Computed values

Task: estimate the PW91 result for NbSnS2Se2 (Cm) (remark: doubtful: it includes the strain energy of another functional's geometry).
Answer: formation energy -0.59 eV per atom

Q: What does HSEsol give for wolframite NiWO4(001) surface (4.9 Å thick) (remark: not the ground state)?
A: The ionization energy is 8.38 eV.

Task: estimate the PBE+D3 result for fcc Cu(111) surface (4.2 Å thick).
Answer: density of states within about 0.2 eV of the Fermi level 0.353 states/eV per atom

Task: estimate the rVV10 result for a neutral Pb vacancy in PbSnO2 (I-4m2) (32-atom cell, from the pure elements).
Answer: formation energy 2.72 eV